{"compound": "amorphous Ga-Zn oxide (Ga:Zn = 1:1)", "system": "36 Zn atoms, defect-free, quenched sample 8", "method": "r2SCAN", "remark": "such values missed their lab check; a learned potential made the glass", "mean absolute ⁶⁷Zn quadrupolar coupling constant C_Q over all sites [MHz]": 21.2, "average absolute nuclear quadrupole coupling constant (C_Q) of ⁶⁷Zn for the 29 sites with 4-fold oxygen coordination [MHz]": 21.3, "average absolute nuclear quadrupole coupling constant (C_Q) of ⁶⁷Zn for the 7 sites with 5-fold oxygen coordination [MHz]": 20.8}
{"compound": "Q³ α-cristobalite SiO2(101) surface (4.9 SiOH nm⁻²)", "system": "those unreacted O-H bonds that were held in place (3 per cell) around the step Hf-O-H* + ZnEt2 → Hf-O-ZnEt* + C2H6 (earlier: HfCl4 binds at O-H and loses Cl as HCl, then H2O replaces the grafted group's Cl with OH, releasing HCl (three times)), simulation cell of 1.6 nm²", "method": "finite-field PBEsol", "remark": "not checked against measurements; another conformer than in r2SCAN+rVV10; each bond is taken as a local mode", "total stretching-mode intensity IIR before the reaction step (surface-normal field) [km/mol]": 30}
{"compound": "W substituting for Si at the coincidence interface of C54 TiSi2(001) with bcc Ta(110)", "system": "one solute atom per 1.18 nm², matched at 6:15 surface cells, rotated by 10.7°, Ta strained by 1.6% and 0.2%, with a the shortest axis and c the longest", "method": "PBEsol", "remark": "the same calculation in r2SCAN missed its lab check; an idealized interface, with no sites tried inside the Ta; the conductor would break within itself first", "effect of solute on work of separation, per solute atom, Rice-Wang (positive = cohesion-enhancing, negative = embrittling), Ta-side fracture surface carrying the solute [eV]": 2.51}
{"compound": "Si2CN4", "space_group": "No. 41", "system": "interstitial manganese (Mn_i)", "method": "r2SCAN with HSE06 band edges", "remark": "a lower state may be missing; less sure for a partly filled d or f shell; the host's gap may be too narrow", "ε(+/0) − Ev [eV]": 3.18, "Ec − ε(+/0) [eV]": 2.59, "ε(0/-) − Ev [eV]": 3.79, "Ec − ε(0/-) [eV]": 1.98, "ε(-/2-) − Ev [eV]": 4.13, "Ec − ε(-/2-) [eV]": 1.64}
{"compound": "Al-W co-doped m-HfO2 (P21/c), 6.25 cat% Al and 3.12 cat% W", "system": "cell and ions relaxed to zero stress, single Hf29Al2WO64 SQS cell", "method": "r2SCAN+rVV10", "Bader charge of Al (average) [e]": 2.60, "Bader charge of Hf (average) [e]": 2.72, "Bader charge of W (average) [e]": 3.13, "Bader charge of O (average) [e]": -1.36}
{"compound": "the intermediate in the aqueous cleavage of the Si-Si bond of SiF3-SiH2F (a cluster model of silicon) by water", "system": "3 further explicit waters, in pure water, associative path; at this point: adduct", "method": "ωB97M-V/SMD//B3LYP-D4", "Wiberg bond index of the Si–Si bond to the leaving group": 0.85, "central Si atomic charge (IAO) [e]": 1.64, "q_IAO(leaving Si) [e]": 0.78, "Si-O WBO (newly formed bond)": 0.66}
{"compound": "interstitial C near the interface of amorphous Al2O3 on amorphous InGaZn4O7", "system": "5.7 Å into the amorphous InGaZn4O7 from interface 2, bonded to 3 O at charge +4, bonded to 1 In + 2 O at charge +2", "method": "HISS", "remark": "one site in one model; one charge is only metastable; includes a wider rearrangement of the stack; not converged with the cell's size; an unsure charge correction; its depth differs with its charge; the same calculation in HSE06 missed its lab check", "+4/+3 trap level above the valence band edge of amorphous InGaZn4O7 [eV]": 4.94}
{"compound": "non-polar orthorhombic (Pbcn) Hf0.5Zr0.5O2 with Sr on 6.25% of the cation sites and Ta on 12.5% of the cation sites", "system": "stress-free, one quasi-random Hf13Zr13Ta4Sr2O64 cell", "method": "r2SCAN+rVV10", "remark": "not checked against measurements", "shortest axis of the pseudocubic unit cell [Å]": 4.983, "intermediate axis length of the pseudocubic unit cell [Å]": 5.195, "long-axis lattice parameter of the pseudocubic cell [Å]": 5.619}
{"compound": "rutile SnO2", "space_group": "No. 136", "system": "missing tin atom (V_Sn), spin-polarized, total moment 1 μB at charge state -1 and 2 μB at charge state -2, not the lowest-energy structure but a metastable one at charge state -1", "method": "r2SCAN + one-dimensional multiphonon theory with HSE06 coupling", "remark": "may be a broken-symmetry spin state; one charge is never the lowest (negative U); from an extrapolated curve; other routes probably dominate; such values missed their lab check badly, and real capture can be far faster", "direct multiphonon hole capture cross-section at 300 K, charge state -2 [cm²]": 2e-16}
{"compound": "amorphous In-Ga-Zn-O (In:Ga:Zn = 1:3:6)", "system": "O atom (bonded to 2 Ga and 1 Zn; 3.56 Å from the defect) at an O vacancy (charge +2; the missing O was bonded to 1 Ga and 3 Zn; nearest metals Ga at 2.0 Å, Zn at 2.1 Å, Zn at 2.7 Å, Zn at 2.8 Å and Ga at 3.4 Å)", "method": "r2SCAN", "remark": "not checked against measurements; a learned potential made the glass; without the cell's charged background, about 0.2 eV higher per unit of positive charge; with the core hole its sign may differ", "O 1s BE shift (initial state only) vs. mean O BE of the defect-free film [eV]": -0.09, "initial-state oxygen 1s core-electron binding energy minus that of the same atom without the defect [eV]": -0.08}
{"compound": "α-quartz GeO2", "space_group": "P3121", "system": "Gd on Ge's site", "method": "r2SCAN", "shortest Gd–O bond length, q = -1 [Å]": 2.15, "magnitude of the Gd displacement from its lattice site for defect charge -1 [Å]": 0.28}
{"compound": "the reaction HCl* → Cl* + H* on Si-terminated tetragonal WSi2(112) precovered with 7.2 N per nm²", "system": "1.24 nm² cell", "method": "harmonic transition-state theory on RPBE//rev-vdW-DF2", "remark": "the surface itself rearranges; the saddle has no imaginary mode on a rigid slab", "log10 of the backward rate constant in site⁻¹ s⁻¹ at 300 °C and unit coverages": -3.8}
{"compound": "Cl-for-O substitution in amorphous In-Ga oxide with 1 In to every 5 Ga", "system": "average over sites, Fermi energy at the conduction band bottom, with respect to ½Cl2 and ½O2", "method": "r2SCAN", "remark": "a learned potential made the glass; not checked against measurements; some of its traps are shallow in r2SCAN, and may ionise in a larger cell", "formation energy at charge -1 [eV]": 3.61}
{"compound": "tetragonal SrTiO3", "space_group": "I4/mcm", "system": "Ru on Ti's site, charge +1, spin 3/2, about C1 symmetry, nucleus: O with 1 Ru at 1.91 Å, 1 Ti at 2.07 Å and 2 Sr at 2.66 to 2.74 Å, 1.91 Å from the atom with the most spin", "method": "HSE06", "remark": "some of the distortion may be the host's own", "¹⁷O A-tensor eigenvalue of smallest magnitude [MHz]": 6.45, "intermediate-magnitude principal value of the ¹⁷O hyperfine tensor [MHz]": -8.97, "principal component of A(¹⁷O) with the largest absolute value [MHz]": -9.33, "core-polarization contribution to the ¹⁷O isotropic hyperfine coupling constant [MHz]": 7.33}
{"compound": "aqueous cleavage of the Si-P bond of SiH2(OH)-PH2 (a cluster model of phosphorus-doped silicon) by HF with H3O⁺", "system": "associative reaction path, 1 M etchant as a preformed complex, 3 added explicit waters", "method": "DLPNO-CCSD(T)/CBS//B3LYP-D4 plus ωB97M-V/SMD solvation", "remark": "this method missed its lab check", "Gibbs energy of the fourth transition state relative to the separated reactants (Si-P breaks, Si-O breaks and H transfer, 25 °C) [kJ/mol]": -10.3, "Gibbs free energy of the product complex relative to the separated reactants at 25 °C [kJ mol⁻¹]": -76.8}
{"compound": "o-Hf0.5Zr0.5O2 layer with a TiN(111) electrode on each side", "system": "N atom (bonded to 6 Ti at 2.13 to 2.17 Å; 3.0 Å from the defect's centre; 3.5 Å into the electrode from the electrode's outer plane that the polarization points towards) at O on N's site (3.5 Å into the electrode from the electrode's outer plane that the polarization points towards) in a stack", "method": "LAK ΔSCF on r2SCAN geometries", "remark": "atoms' shifts narrowly missed their lab check; one small model of the interface; the stack's own moments are left out", "N 1s core-level shift relative to the same atom in the defect-free structure [eV]": 0.05}